Calculated properties

Calculations on MgAl2GeO6 (space group R-3) with r2SCAN+rVV10 yield an onset energy of strong light absorption (abs. coeff. 10/μm) of 6.266 eV, an optical reflectivity at a wavelength of 589 nm of 7.293 %, a refractive index n (λ = 589 nm) of 1.740, an Im(ñ) at 589 nm of 0.000, a refractive index n (λ = 193 nm) of 2.034 and an Im(ñ) at 193 nm of 0.188.
With DFT-HSE06, we obtain for orthorhombic MgZnIn4O8 (space group Amm2) an onset energy of strong light absorption (abs. coeff. 10/μm) of 3.962 eV, an optical reflectivity at a wavelength of 589 nm of 11.86 %, a refractive index n (λ = 589 nm) of 2.051, an Im(ñ) at 589 nm of 0.000, a refractive index n (λ = 193 nm) of 2.194 and an Im(ñ) at 193 nm of 0.503.
Experiment gives MoSe2 (P63/mmc) at ambient pressure a refractive index of 4.22. With rev-vdW-DF2, we obtain for hexagonal MoSe2 (space group P-6m2) (pressurized to 1 GPa) an onset energy of strong light absorption (abs. coeff. 10/μm) of 1.716 eV, an optical reflectivity at a wavelength of 589 nm of 46.79 %, a refractive index n (λ = 589 nm) of 4.918, an Im(ñ) at 589 nm of 1.395, a refractive index n (λ = 193 nm) of 1.125 and an Im(ñ) at 193 nm of 1.900.
Calculations on monoclinic GaBr2 (space group C2/m) (pressurized to 3 GPa) with LAK yield an onset energy of strong light absorption (abs. coeff. 10/μm) of 3.693 eV, an optical reflectivity at a wavelength of 589 nm of 14.20 %, a refractive index n (λ = 589 nm) of 2.209, an Im(ñ) at 589 nm of 0.000, a refractive index n (λ = 193 nm) of 2.146 and an Im(ñ) at 193 nm of 0.993.
Calculations on hexagonal UO3 (space group P6/mmm) with HISS yield an onset energy of strong light absorption (abs. coeff. 10/μm) of 3.635 eV, an optical reflectivity at a wavelength of 589 nm of 21.81 %, a refractive index n (λ = 589 nm) of 2.752, an Im(ñ) at 589 nm of 0.000, a refractive index n (λ = 193 nm) of 1.650 and an Im(ñ) at 193 nm of 1.302.
With rev-vdW-DF2, we obtain for trigonal Zr2PtS6 (space group P-31m) an onset energy of strong light absorption (abs. coeff. 10/μm) of 1.392 eV, an optical reflectivity at a wavelength of 589 nm of 40.04 %, a refractive index n (λ = 589 nm) of 3.482, an Im(ñ) at 589 nm of 1.772, a refractive index n (λ = 193 nm) of 1.838 and an Im(ñ) at 193 nm of 1.540.
Experimentally, SnSe2 (P-3m1) has a refractive index of 2.88 (at 589 nm, least principal value). Calculations on 1T-SnSe2 with DFT-r2SCAN yield an onset energy of strong light absorption (abs. coeff. 10/μm) of 1.769 eV, an optical reflectivity at a wavelength of 589 nm of 35.10 %, a refractive index n (λ = 589 nm) of 3.735, an Im(ñ) at 589 nm of 0.775, a refractive index n (λ = 193 nm) of 1.420 and an Im(ñ) at 193 nm of 2.704.
Measurements on HfS2 (P-3m1) find a refractive index of 2.49. With evGW@r2SCAN, we obtain for hexagonal HfS2 (space group P-6m2) an onset energy of strong light absorption (abs. coeff. 10/μm) of 2.394 eV, an optical reflectivity at a wavelength of 589 nm of 25.52 %, a refractive index n (λ = 193 nm) of 2.885 and an Im(ñ) at 193 nm of 1.201.
Calculations on monoclinic Mg2Hg2Se3S (space group Pm) with r2SCAN+rVV10 yield an onset energy of strong light absorption (abs. coeff. 10/μm) of 2.208 eV, an optical reflectivity at a wavelength of 589 nm of 23.48 %, a refractive index n (λ = 589 nm) of 2.816, an Im(ñ) at 589 nm of 0.397, a refractive index n (λ = 193 nm) of 2.284 and an Im(ñ) at 193 nm of 1.452.
Calculations on BaAg2SnSe3Te (space group P1) (-2% biaxial strain in the (001) plane) with DFT-r2SCAN yield an onset energy of strong light absorption (abs. coeff. 10/μm) of 2.058 eV, an optical reflectivity at a wavelength of 589 nm of 29.56 %, a refractive index n (λ = 589 nm) of 3.297, an Im(ñ) at 589 nm of 0.507, a refractive index n (λ = 193 nm) of 1.701 and an Im(ñ) at 193 nm of 1.973.
With LAK, we obtain for cubic BeZrIrAl (space group F-43m) an onset energy of strong light absorption (abs. coeff. 10/μm) of 1.513 eV, an optical reflectivity at a wavelength of 589 nm of 50.54 %, a refractive index n (λ = 589 nm) of 5.038, an Im(ñ) at 589 nm of 2.070, a refractive index n (λ = 193 nm) of 1.633 and an Im(ñ) at 193 nm of 2.387.
With evGW0@PBEsol, we obtain for K3Ag3SbAs (space group R3m) (at 3 GPa) an onset energy of strong light absorption (abs. coeff. 10/μm) of 2.122 eV, an optical reflectivity at a wavelength of 589 nm of 34.12 %, a refractive index n (λ = 589 nm) of 3.753, an Im(ñ) at 589 nm of 0.442, a refractive index n (λ = 193 nm) of 1.058 and an Im(ñ) at 193 nm of 1.392.
With DFT-HSE06, we obtain for Ca2Ga2O5 (space group Ima2) (+2.4% uniaxial strain along [010], other dimensions held) an onset energy of strong light absorption (abs. coeff. 10/μm) of 5.367 eV, an optical reflectivity at a wavelength of 589 nm of 8.945 %, a refractive index n (λ = 589 nm) of 1.853, an Im(ñ) at 589 nm of 0.000, a refractive index n (λ = 193 nm) of 2.159 and an Im(ñ) at 193 nm of 0.278.
Calculations on cubic SiCl4 (space group I-43m) with DD-r2SCANH yield an onset energy of strong light absorption (abs. coeff. 10/μm) of 11.04 eV, an Im(ñ) at 589 nm of 0.000 and an Im(ñ) at 193 nm of 0.000.
With mBJ, we obtain for CuPN2 (space group I-42d) an onset energy of strong light absorption (abs. coeff. 10/μm) of 3.600 eV, an optical reflectivity at a wavelength of 589 nm of 16.91 %, a refractive index n (λ = 589 nm) of 2.397, an Im(ñ) at 589 nm of 0.000, a refractive index n (λ = 193 nm) of 2.007 and an Im(ñ) at 193 nm of 0.767.
With DFT-HSE06, we obtain for CdHfN2 (space group I41/amd) an onset energy of strong light absorption (abs. coeff. 10/μm) of 3.727 eV, an optical reflectivity at a wavelength of 589 nm of 24.14 %, a refractive index n (λ = 589 nm) of 2.932, an Im(ñ) at 589 nm of 0.000, a refractive index n (λ = 193 nm) of 2.113 and an Im(ñ) at 193 nm of 1.581.
Calculations on rhombohedral In3Al2Sb5 (space group R3m) with M08-SO yield an onset energy of strong light absorption (abs. coeff. 10/μm) of 2.922 eV, an optical reflectivity at a wavelength of 589 nm of 29.52 %, a refractive index n (λ = 589 nm) of 3.379, an Im(ñ) at 589 nm of 0.008, a refractive index n (λ = 193 nm) of 1.741 and an Im(ñ) at 193 nm of 2.961.
With DFT-PBEsol, we obtain for AgInOS (space group P21/c) an onset energy of strong light absorption (abs. coeff. 10/μm) of 2.454 eV, an optical reflectivity at a wavelength of 589 nm of 23.03 %, a refractive index n (λ = 589 nm) of 2.800, an Im(ñ) at 589 nm of 0.335, a refractive index n (λ = 193 nm) of 1.714 and an Im(ñ) at 193 nm of 1.403.
With rev-vdW-DF2, we obtain for CoCl3 (space group R-3) an onset energy of strong light absorption (abs. coeff. 10/μm) of 1.312 eV, an optical reflectivity at a wavelength of 589 nm of 18.88 %, a refractive index n (λ = 589 nm) of 2.320, an Im(ñ) at 589 nm of 0.646, a refractive index n (λ = 193 nm) of 0.663 and an Im(ñ) at 193 nm of 0.188.
Calculations on orthorhombic IrAsTe (space group Pca21) (under uniaxial strain of -2.25% in the [010] direction, other dimensions fixed) with DFT-PBEsol yield an onset energy of strong light absorption (abs. coeff. 10/μm) of 1.756 eV, an optical reflectivity at a wavelength of 589 nm of 51.08 %, a refractive index n (λ = 589 nm) of 5.730, an Im(ñ) at 589 nm of 1.249, a refractive index n (λ = 193 nm) of 1.506 and an Im(ñ) at 193 nm of 2.652.
With DD-r2SCANH, we obtain for BaZrO3 (space group I4/mcm) (+2.25% shear strain between [100] and [001]) an onset energy of strong light absorption (abs. coeff. 10/μm) of 6.091 eV, an optical reflectivity at a wavelength of 589 nm of 12.27 %, a refractive index n (λ = 589 nm) of 2.078, an Im(ñ) at 589 nm of 0.000, a refractive index n (λ = 193 nm) of 2.733 and an Im(ñ) at 193 nm of 0.275.
Calculations on orthorhombic AgSnTlS3 (space group Cmcm) (-1.6% biaxial strain parallel to (001)) with DFT-r2SCAN yield an onset energy of strong light absorption (abs. coeff. 10/μm) of 1.818 eV, an optical reflectivity at a wavelength of 589 nm of 37.63 %, a refractive index n (λ = 589 nm) of 4.040, a refractive index n (λ = 193 nm) of 1.503 and an Im(ñ) at 193 nm of 1.846.
Calculations on tetragonal Tl4CdHgSi2S8 (space group P-42m) with evGW0@r2SCAN yield an onset energy of strong light absorption (abs. coeff. 10/μm) of 3.099 eV, an optical reflectivity at a wavelength of 589 nm of 21.46 %, a refractive index n (λ = 589 nm) of 2.726, a refractive index n (λ = 193 nm) of 2.442 and an Im(ñ) at 193 nm of 2.005.
Calculations on orthorhombic ZrSeTe (space group I212121) with TPSS yield an onset energy of strong light absorption (abs. coeff. 10/μm) of 1.784 eV, an optical reflectivity at a wavelength of 589 nm of 33.70 %, a refractive index n (λ = 589 nm) of 3.593, an Im(ñ) at 589 nm of 0.762, a refractive index n (λ = 193 nm) of 1.389 and an Im(ñ) at 193 nm of 1.171.
Calculations on cubic GeH4 (space group I-43m) with HSE06+D3 yield an onset energy of strong light absorption (abs. coeff. 10/μm) of 7.709 eV, an optical reflectivity at a wavelength of 589 nm of 4.184 %, a refractive index n (λ = 589 nm) of 1.514, an Im(ñ) at 589 nm of 0.000, a refractive index n (λ = 193 nm) of 1.806 and an Im(ñ) at 193 nm of 0.000.
With DFT-PBEsol, we obtain for tetragonal Sc4In3N7 (space group I4/mmm) (pressurized to 3 GPa) an onset energy of strong light absorption (abs. coeff. 10/μm) of 2.580 eV, an optical reflectivity at a wavelength of 589 nm of 30.16 %, a refractive index n (λ = 589 nm) of 3.388, an Im(ñ) at 589 nm of 0.387, a refractive index n (λ = 193 nm) of 2.636 and an Im(ñ) at 193 nm of 1.690.
With DFT-PBEsol, we obtain for monoclinic CdSnSi2O7 (space group C2) an onset energy of strong light absorption (abs. coeff. 10/μm) of 4.676 eV, an optical reflectivity at a wavelength of 589 nm of 9.569 %, a refractive index n (λ = 589 nm) of 1.896, an Im(ñ) at 589 nm of 0.000, a refractive index n (λ = 193 nm) of 1.995 and an Im(ñ) at 193 nm of 0.347.
As measured, N2 (solid) at ambient pressure has a refractive index of 1.22 (4 K). With r2SCAN+D3(BJ), we obtain for orthorhombic N (space group Immm) (pressurized to 3 GPa) an onset energy of strong light absorption (abs. coeff. 10/μm) of 7.909 eV, an optical reflectivity at a wavelength of 589 nm of 4.605 %, a refractive index n (λ = 589 nm) of 1.546, an Im(ñ) at 589 nm of 0.000, a refractive index n (λ = 193 nm) of 1.759 and an Im(ñ) at 193 nm of 0.000.
Calculations on Ag2ZnSiO4 (space group I-4) with DFT-r2SCAN yield an onset energy of strong light absorption (abs. coeff. 10/μm) of 3.899 eV, an optical reflectivity at a wavelength of 589 nm of 11.65 %, a refractive index n (λ = 589 nm) of 2.023, an Im(ñ) at 589 nm of 0.145, a refractive index n (λ = 193 nm) of 2.149 and an Im(ñ) at 193 nm of 0.544.
With DFT-HSE06, we obtain for orthorhombic HfGeO4 (space group Cmmm) (-1.2% biaxial strain parallel to (100)) an onset energy of strong light absorption (abs. coeff. 10/μm) of 6.716 eV, an optical reflectivity at a wavelength of 589 nm of 10.40 %, a refractive index n (λ = 589 nm) of 1.952, an Im(ñ) at 589 nm of 0.000, a refractive index n (λ = 193 nm) of 2.329 and an Im(ñ) at 193 nm of 0.100.
With DFT-r2SCAN, we obtain for monoclinic Cu2ZnSiSSe3 (space group Cm) an onset energy of strong light absorption (abs. coeff. 10/μm) of 2.341 eV, an optical reflectivity at a wavelength of 589 nm of 27.62 %, a refractive index n (λ = 589 nm) of 3.175, an Im(ñ) at 589 nm of 0.339, a refractive index n (λ = 193 nm) of 2.400 and an Im(ñ) at 193 nm of 1.815.
Calculations on orthorhombic Ba3PSb (space group Pmmn) with DFT-HSE06 yield an onset energy of strong light absorption (abs. coeff. 10/μm) of 2.075 eV, an optical reflectivity at a wavelength of 589 nm of 33.59 %, a refractive index n (λ = 589 nm) of 3.678, an Im(ñ) at 589 nm of 0.518, a refractive index n (λ = 193 nm) of 1.348 and an Im(ñ) at 193 nm of 1.713.